Ti2WNbO8 (space group #71) by revPBE (remark: doubtful: it includes the strain energy of another functional's geometry) -> energy of mixing from WTiO4 and NbTiO4 in the Cmmm structure -1.221 meV/atom